Q: What does hybrid DFT (HSE06) give for the (110) surface of Zr4RuRh (space group P4/mmm) (4.6 Å film)?
A: The near-Fermi-level density of states (DOS, window half-width ≈ 0.2 eV) is 0.828 states/eV per atom.

Q: What does DFT (PBEsol) give for a (11-20)-oriented CaPdCuGa surface (space group R3m) (17.1-Å-thick slab)?
A: The near-Fermi-level density of states (DOS, window half-width ≈ 0.2 eV) is 0.483 states/eV per atom.

Task: estimate the rev-vdW-DF2 result for L12 AgCu3.
Answer: near-Fermi-level density of states (DOS, window half-width ≈ 0.2 eV) 0.306 states/eV per atom

Task: estimate the r2SCAN+D3(BJ)-ATM result for a (100)-oriented Mg2ScSn3 surface (space group Cmmm) (6.7-Å-thick slab) (remark: doubtful).
Answer: near-Fermi-level density of states (DOS, window half-width ≈ 0.2 eV) 0.582 states/eV per atom

Task: estimate the TM result for a (100)-oriented Mg8In3 surface (space group C2/m) (14.4-Å-thick slab).
Answer: near-Fermi-level density of states (DOS, window half-width ≈ 0.2 eV) 0.432 states/eV per atom

Task: estimate the DFT (PBEsol) result for a (110)-oriented orthorhombic PdGe surface (9.1-Å-thick slab).
Answer: near-Fermi-level density of states (DOS, window half-width ≈ 0.2 eV) 0.353 states/eV per atom

Task: estimate the DFT (LDA) result for a two-dimensional (2D) nanosheet of W2ReS3Se3 (space group Cm) (2-layer slab).
Answer: near-Fermi-level density of states (DOS, window half-width ≈ 0.2 eV) 0.545 states/eV per atom

Q: What does DFT (LDA) give for a (10-10)-oriented Ti2InN surface (space group P63/mmc) (10.6-Å-thick slab)?
A: The near-Fermi-level density of states (DOS, window half-width ≈ 0.2 eV) is 0.921 states/eV per atom.

Q: What does WC give for a (100)-oriented La2Mn2O3Se2 surface (space group I4/mmm) (6.0-Å-thick slab) (remark: not the ground state)?
A: The near-Fermi-level density of states (DOS, window half-width ≈ 0.2 eV) is 0.253 states/eV per atom, the spin polarisation near the Fermi level is -34.14 % and the highest spin magnetic moment among all atomic sites is 4.297 μ_B.

Task: estimate the SCAN+rVV10 result for a (100) film of CaInN (about 11 Å thick (on the ordered crystal's own axes)).
Answer: near-Fermi-level density of states (DOS, window half-width ≈ 0.2 eV) 0.139 states/eV per atom

Task: estimate the DFT (LDA) result for a two-dimensional (2D) nanosheet of Sc2PTe2 (space group R-3m) (2-layer slab).
Answer: near-Fermi-level density of states (DOS, window half-width ≈ 0.2 eV) 0.519 states/eV per atom

Task: estimate the DFT (PBEsol) result for a thin film exposing the (100) face of CuAl8 (≈8-Å-thick layer, film plane {110} in the underlying cubic frame, outermost Al exchanged for Ti).
Answer: near-Fermi-level density of states (DOS, window half-width ≈ 0.2 eV) 0.931 states/eV per atom

Q: What does DFT (r2SCAN) give for a (110)-oriented MoRhPt surface (space group I4mm) (5.8-Å-thick slab)?
A: The near-Fermi-level density of states (DOS, window half-width ≈ 0.2 eV) is 1.152 states/eV per atom.

Q: What does rVV10 give for CoTeS (space group P3m1)?
A: The near-Fermi-level density of states (DOS, window half-width ≈ 0.2 eV) is 0.599 states/eV per atom, the Fermi-surface average of v_F is 4.331 10⁵ m/s, the Voigt–Reuss–Hill shear modulus is 20.20 GPa, the E_VRH is 53.90 GPa, the elastic stiffness c11 is 125.8 GPa and the elastic stiffness c12 is 50.45 GPa.

Q: What does DFT (r2SCAN) give for a (11-20) film of LaFe2Si (about 8 Å thick (on the ordered crystal's own axes))?
A: The near-Fermi-level density of states (DOS, window half-width ≈ 0.2 eV) is 0.779 states/eV per atom, the spin polarisation near the Fermi level is -23.29 % and the highest spin magnetic moment among all atomic sites is 2.571 μ_B.

Task: estimate the DFT (LDA) result for Ti3Ni3Ge2Si (space group P-62m).
Answer: near-Fermi-level density of states (DOS, window half-width ≈ 0.2 eV) 0.707 states/eV per atom

Q: What does hybrid DFT (HSE06) give for a (001)-oriented Mn2Ni4Zn3 surface (space group C2/m) (7.4-Å-thick slab)?
A: The near-Fermi-level density of states (DOS, window half-width ≈ 0.2 eV) is 0.361 states/eV per atom, the spin polarisation near the Fermi level is -16.51 % and the highest spin magnetic moment among all atomic sites is 4.044 μ_B.

Task: estimate the hybrid DFT (HSE06) result for a (110)-oriented ScPdIn2 surface (space group C2/m) (4.5-Å-thick slab) (remark: doubtful).
Answer: near-Fermi-level density of states (DOS, window half-width ≈ 0.2 eV) 0.575 states/eV per atom

Task: estimate the r2SCAN+SOC result for the (100) surface of Ta5W (space group Cmmm) (13.8 Å film).
Answer: near-Fermi-level density of states (DOS, window half-width ≈ 0.2 eV) 1.212 states/eV per atom

Task: estimate the DFT (LDA) result for a (100)-oriented TaNi2Al5 surface (space group I4/mmm) (9.8-Å-thick slab).
Answer: near-Fermi-level density of states (DOS, window half-width ≈ 0.2 eV) 0.369 states/eV per atom

Task: estimate the DFT (PBEsol) result for a (110)-oriented CoPt5Cu4 surface (space group P4/mmm) (7.7-Å-thick slab).
Answer: near-Fermi-level density of states (DOS, window half-width ≈ 0.2 eV) 0.897 states/eV per atom, spin polarisation near the Fermi level -23.65 % and highest spin magnetic moment among all atomic sites 2.088 μ_B

Q: What does hybrid DFT (HSE06) give for a (100)-oriented Co2N surface (space group Pnnm) (10.6-Å-thick slab)?
A: The near-Fermi-level density of states (DOS, window half-width ≈ 0.2 eV) is 0.352 states/eV per atom.

Task: estimate the r2SCAN+D3(BJ) result for Y3PdZn3Ge2 (space group P-62m).
Answer: near-Fermi-level density of states (DOS, window half-width ≈ 0.2 eV) 0.359 states/eV per atom

Q: What does r2SCAN+SOC give for a (010)-oriented Zr2Ta3Ge4 surface (space group P21/c) (6.9-Å-thick slab)?
A: The near-Fermi-level density of states (DOS, window half-width ≈ 0.2 eV) is 0.606 states/eV per atom.

Q: What does r2SCAN+SOC give for a (0001)-oriented Nb3C2 surface (space group R-3c) (7.5-Å-thick slab)?
A: The near-Fermi-level density of states (DOS, window half-width ≈ 0.2 eV) is 0.742 states/eV per atom.

Task: estimate the SOGGA result for the (10-10) surface of LaScNi2Ga2 (space group P-3m1) (3.7 Å film).
Answer: near-Fermi-level density of states (DOS, window half-width ≈ 0.2 eV) 0.955 states/eV per atom

Task: estimate the OFR2 result for ScZrP2 (space group P4/mmm).
Answer: near-Fermi-level density of states (DOS, window half-width ≈ 0.2 eV) 0.351 states/eV per atom and Fermi-surface average of v_F 7.008 10⁵ m/s

Q: What does DFT (PBEsol) give for PuCu2Si2 (space group I4/mmm) (remark: not the ground state)?
A: The near-Fermi-level density of states (DOS, window half-width ≈ 0.2 eV) is 1.629 states/eV per atom, the spin polarisation near the Fermi level is 83.50 % and the highest spin magnetic moment among all atomic sites is 4.749 μ_B.

Task: estimate the DFT (LDA) result for a (110)-oriented Co4Zn surface (space group I4/m) (11.8-Å-thick slab).
Answer: near-Fermi-level density of states (DOS, window half-width ≈ 0.2 eV) 1.353 states/eV per atom, spin polarisation near the Fermi level -70.46 % and highest spin magnetic moment among all atomic sites 1.772 μ_B

Task: estimate the DFT (PBEsol) result for a (0001)-oriented RhNi3 surface (space group P63/mmc) (8.2-Å-thick slab) (remark: doubtful).
Answer: near-Fermi-level density of states (DOS, window half-width ≈ 0.2 eV) 1.582 states/eV per atom

Task: estimate the DFT (PBEsol) result for a (11-20)-oriented BaLa2Co surface (space group R3m) (6.1-Å-thick slab).
Answer: near-Fermi-level density of states (DOS, window half-width ≈ 0.2 eV) 1.217 states/eV per atom

Task: estimate the HSEsol result for a (100)-oriented Sb5Se5S2 surface (space group C2/m) (6.6-Å-thick slab) (remark: doubtful).
Answer: near-Fermi-level density of states (DOS, window half-width ≈ 0.2 eV) 0.225 states/eV per atom